Calculated properties

Crystal, Symmetry, Functional, Result
Y2Mg6S9, P-31m, PBE, volume 20.2 Å³ per atom
hexagonal YNiIr₄, "P6̄m2, no. 187", r2SCAN, volume 16.4 Å³ per atom
wurtzite-derived BeCN₂, -, PBE, density 3.27 g/cm³; cohesive energy 5.90 eV/atom
RbMn3O6, Cmcm, r2SCAN+rVV10, bulk modulus 65 GPa